Computed values

As₂O₆Pb (No. 162), molybdenum at the arsenic position (MoAs); r2SCAN with HSE06 band edges; (0/1−) charge transition level above the VBM: 2.94 eV; (0/1−) charge transition level below the CBM: 0.92 eV
Ca₄N₂Pd (No. 63), phosphorus at the nitrogen position (PN); HSE06 hybrid DFT; (1+/0) charge transition level above the VBM: 0.23 eV; (1+/0) charge transition level below the CBM: 0.53 eV
Al₂GaP₃ (No. 9), native aluminum interstitial (Alᵢ); r2SCAN with HSE06 band edges (remark: further charges may be stable); (3+/1+) charge transition level above the VBM: 0.78 eV; (3+/1+) charge transition level below the CBM: 1.51 eV
ZrCuKSe$_3$ (Cmcm, No. 63), Sm dopant on a Cu site; DD-RSH-CAM (remark: further charges may be stable; 4f levels left out); (2+/1+) charge transition level above the VBM: 1.24 eV; (2+/1+) charge transition level below the CBM: 0.02 eV
GaNi₂SbTi₂ (No. 122), antimony vacancy defect (VSb); HSE06 hybrid DFT; (1+/0) charge transition level above the VBM: 0.49 eV; (1+/0) charge transition level below the CBM: 0.22 eV
GaN₄PZn₂ (No. 82), native gallium interstitial (Gaᵢ); HSE06 hybrid DFT (remark: further charges may be stable); (3+/2+) charge transition level above the VBM: 2.36 eV; (3+/2+) charge transition level below the CBM: 1.52 eV; (2+/1+) charge transition level above the VBM: 2.40 eV; (2+/1+) charge transition level below the CBM: 1.48 eV; (1+/1−) charge transition level above the VBM: 3.33 eV; (1+/1−) charge transition level below the CBM: 0.55 eV
O₁₁Se₂V₂ (No. 15), dysprosium at the vanadium position (Dy_V); r2SCAN with HSE06 band edges (remark: 4f levels left out); (2+/1+) charge transition level above the VBM: 0.34 eV; (2+/1+) charge transition level below the CBM: 3.40 eV
wurtzite GaN (P63mc), Eu on Ga's site; r2SCAN with HSE06 band edges; (0/1−) charge transition level above the VBM: 2.63 eV; (0/1−) charge transition level below the CBM: 0.56 eV
CuInTe2 (I-42d), In on Cu's site; HSE06 hybrid DFT (remark: further charges may be stable); (2+/0) charge transition level above the VBM: 0.81 eV; (2+/0) charge transition level below the CBM: 0.22 eV
Ca₄NiO₆ (No. 167), nickel-on-calcium antisite defect (NiCa), crystallographic site 6a located at 0, 0, 0.25; HSE06 hybrid DFT (remark: further charges may be stable); (1+/0) charge transition level above the VBM: 0.75 eV; (1+/0) charge transition level below the CBM: 2.29 eV
DySe₂Tl (No. 166), zirconium at the dysprosium position (ZrDy); DD-RSH-CAM (remark: 4f levels left out); (1+/0) charge transition level above the VBM: 1.09 eV; (1+/0) charge transition level below the CBM: 0.74 eV; (0/1−) charge transition level above the VBM: 1.61 eV; (0/1−) charge transition level below the CBM: 0.23 eV
pyrochlore Y2Ge2O7 (Fd-3m), Sb on Ge's site; DD-RSH-CAM; (1+/1−) charge transition level above the VBM: 5.81 eV; (1+/1−) charge transition level below the CBM: 0.75 eV
MgGa2SnAs4 (I-42m), Cr on Sn's site; HSE06 hybrid DFT; (0/1−) charge transition level above the VBM: 0.32 eV; (0/1−) charge transition level below the CBM: 0.84 eV
S₃SeW₂ (No. 6), selenium-on-tungsten antisite defect (SeW), crystallographic site 1a located at 0, 0, 0; HSE06 hybrid DFT; (0/1−) charge transition level above the VBM: 0.77 eV; (0/1−) charge transition level below the CBM: 0.77 eV; (1−/2−) charge transition level above the VBM: 1.34 eV; (1−/2−) charge transition level below the CBM: 0.19 eV
rhombohedral molybdenum disulfide, sulfur-on-molybdenum antisite defect (SMo); DD-RSH-CAM (remark: further charges may be stable); (0/1−) charge transition level above the VBM: 0.70 eV; (0/1−) charge transition level below the CBM: 0.64 eV
α-alumina, rhenium at the aluminum position (ReAl); r2SCAN with HSE06 band edges; (4+/3+) charge transition level above the VBM: 0.87 eV; (4+/3+) charge transition level below the CBM: 7.23 eV; (3+/2+) charge transition level above the VBM: 1.44 eV; (3+/2+) charge transition level below the CBM: 6.65 eV; (2+/1+) charge transition level above the VBM: 2.23 eV; (2+/1+) charge transition level below the CBM: 5.87 eV
Al₃GaN₄ (No. 31), native nitrogen interstitial (Nᵢ); r2SCAN with HSE06 band edges (remark: further charges may be stable); (3+/2+) charge transition level above the VBM: 0.02 eV; (3+/2+) charge transition level below the CBM: 4.94 eV; (2+/1+) charge transition level above the VBM: 0.54 eV
AlCuHg₂Se₄ (No. 82), copper-on-mercury antisite defect (CuHg), on the 2b lattice site at 0, 0, 0.5; DD-RSH-CAM; (0/1−) charge transition level above the VBM: 0.71 eV; (0/1−) charge transition level below the CBM: 0.51 eV
wurtsalt ZnZrN2 (P3m1), Zr vacancy; r2SCAN with HSE06 band edges (remark: further charges may be stable); (4+/2+) charge transition level above the VBM: 0.45 eV; (4+/2+) charge transition level below the CBM: 2.76 eV
Cd₃O₂S (No. 9), manganese at the cadmium position (MnCd), crystallographic site 4a located at 0.06, 0.23, 0.51; r2SCAN with HSE06 band edges; (3+/2+) charge transition level above the VBM: 0.29 eV; (3+/2+) charge transition level below the CBM: 0.85 eV; (2+/1+) charge transition level above the VBM: 0.55 eV; (2+/1+) charge transition level below the CBM: 0.59 eV; (1+/0) charge transition level below the CBM: 0.14 eV
wurtzite-stannite Cu₂HgSe₄Si, copper-on-mercury antisite defect (CuHg); HSE06 hybrid DFT; (0/1−) charge transition level above the VBM: 0.13 eV; (0/1−) charge transition level below the CBM: 0.92 eV
Ga₂PSb (No. 122), native antimony interstitial (Sbᵢ); r2SCAN with HSE06 band edges (remark: further charges may be stable); (1+/1−) charge transition level above the VBM: 0.66 eV; (1+/1−) charge transition level below the CBM: 0.94 eV
ILi₂O₆Sc (No. 146), scandium vacancy defect (VSc); HSE06 hybrid DFT; (0/3−) charge transition level above the VBM: 1.58 eV; (0/3−) charge transition level below the CBM: 3.09 eV
O₉P₂Ti₂ (No. 2), oxygen vacancy defect (VO), 2i Wyckoff site with reduced coordinates (0.13, 0.78, 0.98); r2SCAN with HSE06 band edges; (2+/0) charge transition level above the VBM: 2.92 eV; (2+/0) charge transition level below the CBM: 1.88 eV
calcium metagermanate garnet, calcium-on-germanium antisite defect (CaGe), on the 4b lattice site at 0, 0.25, 0.62; DD-RSH-CAM (remark: further charges may be stable); (0/1−) charge transition level above the VBM: 2.34 eV; (0/1−) charge transition level below the CBM: 4.06 eV
alpha-quartz silica (No. 154), nitrogen-vacancy pair (NO–VO); r2SCAN meta-GGA (remark: N_O–v_O(+1) is lower with its parts further apart); (1+/1−) charge transition level above the VBM: 2.92 eV
Zn5Te4S (Imm2), interstitial S; r2SCAN+rVV10 with HSE06 band edges (remark: further charges may be stable); (0/2−) charge transition level above the VBM: 1.50 eV; (0/2−) charge transition level below the CBM: 0.47 eV
HKO₈P₂Zr (No. 13), native hydrogen interstitial (Hᵢ); r2SCAN with HSE06 band edges; (1+/1−) charge transition level above the VBM: 4.00 eV; (1+/1−) charge transition level below the CBM: 2.18 eV
AsIn₂P (No. 122), phosphorus vacancy defect (VP); DD-RSH-CAM (remark: further charges may be stable); (3+/1+) charge transition level above the VBM: 0.05 eV; (3+/1+) charge transition level below the CBM: 0.92 eV; (1+/1−) charge transition level above the VBM: 0.83 eV; (1+/1−) charge transition level below the CBM: 0.14 eV
rhombohedral perovskite lanthanum aluminate, magnesium-hydrogen pair (Mg_Al–Hᵢ); r2SCAN meta-GGA (remark: a level of Mg_Al–H_i may be missing); (0/2−) charge transition level above the VBM: 3.62 eV
rutile GeO2 (P42/mnm), Al on Ge's site; DD-RSH-CAM (remark: further charges may be stable); (1+/0) charge transition level above the VBM: 1.29 eV; (1+/0) charge transition level below the CBM: 3.91 eV
orthorhombic magnesium germanium nitride, germanium-on-nitrogen antisite defect (GeN), crystallographic site 4a located at 0.1, 0.14, 0.41; HSE06 hybrid DFT; (0/1−) charge transition level above the VBM: 2.78 eV; (0/1−) charge transition level below the CBM: 1.36 eV